PET-OMat-S (machine-learned potential) predicts that 6H-SiC [P63mc] (remark: doubtful: it includes the strain energy of another functional's geometry) has a formation energy of -0.26 eV per atom. Experiment gives it a formation enthalpy of -65.2 kJ/mol (6H, 298 K).
PBE+U predicts that CoV2O3F6 [C2] has a formation energy of -2.47 eV per atom.
PET-OMAD-S (machine-learned potential) gives BePb3S3Se [R3m] a formation energy of -0.40 eV per atom.
DFT-PBEsol predicts that BaNbSb2 [I4/mmm] has a formation energy of -0.57 eV per atom.
PET-OMat-S (machine-learned potential) gives PtSb4 [Ccce] a formation energy of -0.08 eV per atom.
SevenNet-l3i5 (machine-learned potential) gives TiTaGeSi3 [C2] a formation energy of -0.47 eV per atom.
DFT (r2SCAN) gives Ti3VSi2Ge2 [Pmmm] a formation energy of -0.41 eV per atom.
DFT-PBE predicts that ScYN2 [C2/m] has a formation energy of -1.77 eV per atom.
PBE+U gives Mn3Nb4O13 [Cm] a formation energy of -2.62 eV per atom.
DFT-PBEsol gives CuAu-ordered In0.5Ga0.5Sb a formation energy of -0.08 eV per atom.
DFT-PBE predicts that ZrWO2 [P-6] has a formation energy of -1.42 eV per atom.
PET-MAD-S 1.6 (machine-learned potential) predicts that ordered Mg0.5Zn0.5Se [P3m1] has a formation energy of -1.15 eV per atom.
MACE-MPA-0 (machine-learned potential) gives Sc5Sn3 [P63/mcm] a formation energy of -0.69 eV per atom.
rev-vdW-DF2 gives Ag2HfMoF12 [Cmmm] a formation energy of -2.60 eV per atom.
DFT-PBEsol gives RuPt2 [Immm] (remark: doubtful: it includes the strain energy of another functional's geometry) a formation energy of 0.05 eV per atom.
DFT-PBE gives RuSi2 [I4/mmm] a formation energy of -0.23 eV per atom. As measured, RuSi2 (phase not stated) has a formation enthalpy of -16 kcal/mol (298 K).
DFT-PBEsol predicts that MoCrSb4 [P2/m] has a formation energy of 0.13 eV per atom.
AM05 gives RbZn2BO3Cl2 [R32] a formation energy of -1.87 eV per atom.
DFT-PBE predicts that Sn4Ge3Si3 [R3m] has a formation energy of 0.15 eV per atom.
DFT (r2SCAN) predicts that cubic Ti2C (remark: doubtful: it includes the strain energy of another functional's geometry) has a formation energy of -0.78 eV per atom.
LAK predicts that Pb3TeO6 [Cmcm] (remark: doubtful: it includes the strain energy of another functional's geometry) has a formation energy of -1.27 eV per atom.
PET-MAD-S 1.6 (machine-learned potential) gives ScInAlN3 [P3m1] a formation energy of -1.12 eV per atom.
PET-MAD-S 1.6 (machine-learned potential) predicts that ordered CdS0.2Se0.8 [Immm] has a formation energy of -0.67 eV per atom.
MACE-MPA-0 (machine-learned potential) predicts that TiSTe [P63mc] (remark: doubtful: it includes the strain energy of another functional's geometry) has a formation energy of -0.92 eV per atom.
DFT-PBEsol predicts that ordered Mg0.5Zn0.5Te [P-4m2] has a formation energy of -0.59 eV per atom.
DFT (r2SCAN) predicts that HfV3Si4 [Pmm2] (remark: doubtful: it includes the strain energy of another functional's geometry) has a formation energy of -0.29 eV per atom.
DFT-PBE predicts that PdNi3Si4 [Pm] (remark: doubtful: it includes the strain energy of another functional's geometry) has a formation energy of -0.45 eV per atom.
rVV10 gives Bi5SbSe2Te7 [P3m1] a formation energy of -0.24 eV per atom.
PET-OMAD-S (machine-learned potential) predicts that W2Ta3 [Fmmm] has a formation energy of -0.02 eV per atom.
PBE+U gives Bi5FeTi3O15 [Cm] a formation energy of -2.34 eV per atom.
DFT (r2SCAN) gives CuIn4GaS8 [F-43m] (remark: doubtful: it includes the strain energy of another functional's geometry) a formation energy of -0.72 eV per atom.
MS2 gives Cd3SnS4 [Pm-3m] (remark: doubtful: it includes the strain energy of another functional's geometry) a formation energy of -0.49 eV per atom.